Computed values

Cd3HgTl4Cl4 (I-42m, no. 121), (001) in-plane biaxial strain of +1.2% | GGA-PBEsol | energy relative to the unstrained cell 1.147 meV/atom | mean in-plane stress, positive in tension 0.524 GPa
PdNiF6 (R-3, no. 148), strained +2.25% in shear between [0001] and [11-20] | MACE-MPA-0 (machine-learned potential) | energy relative to the unstrained cell 0.994 meV/atom | shear stress 1.098 GPa
In3Ga2P2Sb3 (R3m), +0.5% uniaxial strain along [0001] | SevenNet-l3i5 (machine-learned potential) | energy relative to the unstrained cell 0.140 meV/atom | uniaxial stress, positive in tension 0.303 GPa
Sc3InN4 (Cmmm, no. 65), (001) in-plane biaxial strain of +3% | r²SCAN | energy relative to the unstrained cell 27.92 meV/atom | mean in-plane stress, positive in tension 12.45 GPa
Ba2SrCu3O6 (C2/m, no. 12), (100) in-plane biaxial strain of +2.4% | r²SCAN | energy relative to the unstrained cell 11.65 meV/atom | mean in-plane stress, positive in tension 5.194 GPa
Ga2BP3 (P3m1, no. 156), uniaxially strained by +2.4% along [0001], zero transverse strain | PET-OMat-S (machine-learned potential) | energy relative to the unstrained cell 6.638 meV/atom | uniaxial stress, positive in tension 4.917 GPa
InN (F-43m), +2% uniaxial strain along [110] | LDA | energy relative to the unstrained cell 2.637 meV/atom | uniaxial stress, positive in tension 2.905 GPa
theta-Al2O3, -1% [010] uniaxial strain | r²SCAN | energy relative to the unstrained cell 1.112 meV/atom | uniaxial stress, positive in tension -3.838 GPa
polar orthorhombic ZrO2, strained +2.4% in shear between [001] and [010] | rigid-ion Morse (force field) | energy relative to the unstrained cell 2.908 meV/atom | shear stress 3.403 GPa
BaGa (R-3m), -3% uniaxial strain along [11-20] | GGA-PBEsol | energy relative to the unstrained cell 4.332 meV/atom | uniaxial stress, positive in tension -1.492 GPa
CdZn6S7 (R3m, no. 160), strained +5.4% in shear between [11-20] and [0001] | Stillinger-Weber (force field) | energy relative to the unstrained cell 4.779 meV/atom | shear stress 1.481 GPa
Cs2SrMg2S4 (C2/m, no. 12), (001) in-plane biaxial strain of +0.8% | r²SCAN | energy relative to the unstrained cell 0.750 meV/atom | mean in-plane stress, positive in tension 0.497 GPa
YScAl2N4 (C2/m, no. 12), (010) in-plane biaxial strain of +2.4% | MACE-MPA-0+D3(BJ) (machine-learned potential) | energy relative to the unstrained cell 15.94 meV/atom | mean in-plane stress, positive in tension 9.524 GPa
TaAs (I41md, no. 109), strained +1.5% in shear between [001] and [110] | HSE | energy relative to the unstrained cell 0.921 meV/atom | shear stress 1.222 GPa
delafossite AgInO2 (R-3m, no. 166), (11-20) in-plane biaxial strain of +0.8% | r²SCAN | energy relative to the unstrained cell 1.448 meV/atom | mean in-plane stress, positive in tension 2.100 GPa
Rb2LiBi (Cmcm, no. 63), (001) in-plane biaxial strain of +1% | PET-OMat-S (machine-learned potential) | energy relative to the unstrained cell 0.487 meV/atom | mean in-plane stress, positive in tension 0.191 GPa